YNi4GaAl2 (R-3m), neutral Al-on-Y antisite, 32-atom cell; BLYP (remark: doubtful: the average over energy may be far from the value at the Fermi level itself, and can even change the other way); electronic DOS in a window of about ±0.4 eV centered on the Fermi energy: 0.491 states/eV per atom
K2HgSnSe4 (I-42m); HSE06 hybrid DFT; calculated maximum bandgap in the neighbourhood of the Fermi energy: 2.409 eV; calculated energy gap between occupied and unoccupied states: 2.409 eV; vs observed: K2HgSnSe4 (tetragonal): band gap = 2.01 eV
ordered Rb1.5K0.5ZnGe (Pm), Cs_Rb defect (site 3 of 3), 1 out of 12; GW (G0W0 from r2SCAN); calculated maximum bandgap in the neighbourhood of the Fermi energy: 0.992 eV; calculated energy gap between occupied and unoccupied states: 0.992 eV
Mn8N, slab model of the (111) surface, around 8 angstroms thick, outermost manganese swapped out for nickel; r2SCAN meta-GGA; electronic DOS in a window of about ±0.2 eV centered on the Fermi energy: 0.595 states/eV per atom; spin polarisation in the vicinity of the Fermi level: -13.92 %; largest atomic spin magnetic moment: 3.442 μB
Au3Ag12Cu (P4/mmm), Hg_Au defect (site 1 of 2), 1 out of 6; HSE06 hybrid DFT; ΔE_sub: 0.03 eV
Ca2AgIn (Fm-3m), neutral Ag-on-In antisite, 32-atom cell; BEEF-vdW; electronic DOS in a window of about ±0.4 eV centered on the Fermi energy: 0.649 states/eV per atom
tetragonal Nb4N3, Na_Nb defect (5-fold site), 1 out of 20; r2SCAN meta-GGA; electronic DOS in a window of about ±0.4 eV centered on the Fermi energy: 0.398 states/eV per atom
Cu2ZnSnO4 (Pmm2), Al_Zn defect, 1 out of 4; rVV10 (remark: doubtful: the cells may be in different spin or electronic states, so their differences needn't come from the stated change); electronic DOS in a window of about ±0.4 eV centered on the Fermi energy: 0.274 states/eV per atom; spin polarisation in the vicinity of the Fermi level: -10.56 %; M_tot per cell: 2.251 μB
ordered W0.5Mo0.5S2 (Cm), two-dimensional crystal, 1-layer-thick film; HSE12s; ionization energy: 6.22 eV
LaAuSTe (R-3m), sheet, 2 layers; HSE12s (remark: doubtful); calculated VBM–CBM gap: 0.39 eV
HfCo2Ga5(100) (I4/mmm), slab thickness = 9.8 Å; DFT (PBEsol); E_surf: 1.76 J/m2
Hg2ZnS3 (Cmc21), (010) surface, 3.5 Å film; WC; ionization energy: 5.60 eV